Computed values

Crystal; Space group; Theory; Result
Hf2FePt; P4/mmm; r2SCAN; "mean Bader charge (Hf) 1.49 e; mean Bader charge (Fe) -1.16 e; mean Bader charge (Pt) -1.81 e"
Tl2MnZr2Se6; C2/m, #12; r2SCAN+rVV10; "mean Bader charge (Tl) 0.61 e; mean Bader charge (Mn) 1.19 e; mean Bader charge (Zr) 2.05 e; mean Bader charge (Se) -1.08 e"
AgPd6Se8; R-3, #148; r2SCAN; "mean Bader charge (Ag) 0.41 e; mean Bader charge (Pd) 0.22 e; mean Bader charge (Se) -0.22 e"
Ba3In4Al2; C2/m; r2SCAN; "mean Bader charge (Ba) 1.27 e; mean Bader charge (In) -1.04 e; mean Bader charge (Al) 0.19 e"